Calculated properties

SCAN run on KScHf2O6 [#38] (remark: doubtful) finished: conduction-band effective mass = 2.12 m_e
PBE run on ordered Ge1.5Si1.5N4 [#166] finished: conduction-band effective mass = 0.35 m_e
GLLB-SC run on CuBiSbCl [#156] finished: conduction-band effective mass = 0.30 m_e
PBEsol run on InAlS3 [#148] finished: conduction-band effective mass = 0.14 m_e
r²SCAN+rVV10 run on ordered SrSn0.5Ge0.5F4 [#99], at the lattice parameters of Ba2SnGeF8 finished: conduction-band effective mass = 0.83 m_e
rev-vdW-DF2 run on hexagonal InGaO3 [#194], ε_biax = +1% in the (0001) plane finished: conduction-band effective mass = 0.18 m_e
PBEsol run on ordered Mg0.75Zn0.25S0.5Se0.5 [#156] finished: conduction-band effective mass = 0.21 m_e
optB88-vdW run on Li2TaVO6 [#146], under uniaxial strain of +2% in the [0001] direction (remark: doubtful) finished: conduction-band effective mass = 2.81 m_e
PBE run on ordered Ga0.25Al0.75As [#6] finished: conduction-band effective mass = 0.10 m_e
LDA run on Al5Sb4Bi [#160] finished: conduction-band effective mass = 0.32 m_e
PBEsol run on CdZnW2O8 [P2], -1.2% uniaxial strain along [100] (remark: doubtful) finished: conduction-band effective mass = 1.92 m_e
PBE run on ordered W0.25Mo0.75S2 [#187], ε_biax = -1% in the (0001) plane finished: conduction-band effective mass = 0.54 m_e